Crystal	Symmetry	System	Method	Remark	Result
Cd4Hg2S5Se	P3m1	Bi substituting for Hg (next to 1 S and 3 Se), 1 in 6	rSCAN	doubtful: it includes the strain energy of another functional's geometry	ΔE_sub 1.03 eV
MgPdAuZn5	C2/m	-	BEEF-vdW	doubtful: it includes the strain energy of another functional's geometry	E_f -0.22 eV per atom
NaBaAgSnSe4	I-4	(100) surface, 11.1 Å film	PBEsol+D3(BJ)+SOC	-	surface formation energy 0.51 J/m²
InCu4Mg	F-43m, #216	Fe_{Cu} center, sublattice concentration 1/16	HSEsol	-	electronic DOS in a window of about ±0.4 eV centered on the Fermi energy 0.340 states/eV per atom; spin polarisation of the electronic states near the Fermi level -1.87 %; total spin moment per cell 2.679 Bohr magnetons; largest local magnetic moment (spin contribution) 3.084 Bohr magnetons
AgCo3	P-6m2, #187	Au_{Ag} center, sublattice concentration 1/9	r²SCAN+rVV10	doubtful: the cells may differ in a second way, such as a distortion that only some of them made, so their differences needn't come from the stated change	electronic DOS in a window of about ±0.4 eV centered on the Fermi energy 0.747 states/eV per atom; total spin moment per cell 50.39 Bohr magnetons; largest local magnetic moment (spin contribution) 2.032 Bohr magnetons
Al7Ga5	C2/m, #12	-	r2SCAN	-	unit cell dimension a 14.74 angstrom; unit-cell edge length b 2.835 angstrom; cell parameter along the c axis 10.76 angstrom
Cd3Mg2Se2Te3	Cm, #8	Bi_{Te} center (site 2 of 3), sublattice concentration 1/9	LDA	doubtful: it includes the strain energy of another functional's geometry	ΔE_sub 1.93 eV
Ru7Lu4Ge6	Im-3m, #229	V_{Ru}^{0} center (4-fold site), supercell of 34 atoms	r²SCAN+SOC	-	electronic DOS in a window of about ±0.4 eV centered on the Fermi energy 0.713 states/eV per atom
AgYSrSTe2	Cmcm, #63	Ag_{Y}^{0} center, supercell of 36 atoms	LDA	-	calculated width of the largest electronic gap close to E_F 0.758 eV; calculated energy gap between occupied and unoccupied states 0.000 eV
SnPdZr	Pnma, #62	(010) surface, thickness t = 9.0 Å	PBEsol	-	surface formation energy 1.62 J/m²
Bi2NiTi4	I4/mcm, #140	(101) surface, thickness t = 10.8 Å	PBEsol	-	work function 3.81 eV
AlCrF6	P-31c, #163	V_{Cr}^{0} center, supercell of 48 atoms	r2SCAN	-	calculated energy gap between occupied and unoccupied states 0.000 eV
Ir6MoV	P-6m2, #187	O_{i}^{0} center, supercell of 24 atoms	r2SCAN	-	largest atomic shift in the host crystal 0.357 angstrom
MoMnSc2O6	R3, #146	-	LDA	doubtful	electronic DOS in a window of about ±0.4 eV centered on the Fermi energy 0.404 states/eV per atom; spin polarisation of the electronic states near the Fermi level -66.27 %; largest local magnetic moment (spin contribution) 3.961 Bohr magnetons
AlAg7	I4/mmm, #139	(100) surface, thickness t = 10.1 Å	HSEsol	doubtful: it includes the strain energy of another functional's geometry	surface formation energy 1.14 J/m²
SnSr4P	P4/mmm, #123	(101) surface, thickness t = 8.7 Å	MS-B86bl	-	work function 1.69 eV